Calculated properties

1. LiHf2H6 (I4/mmm): derived from the RPA on formation and cohesion (on r2SCAN's orbitals) E_form(RPA) normalised by the number of H atoms -0.627 eV
2. ε-titanium(II) hydride: derived from the RPA on formation and cohesion (on r2SCAN's orbitals) E_form(RPA) normalised by the number of H atoms -0.672 eV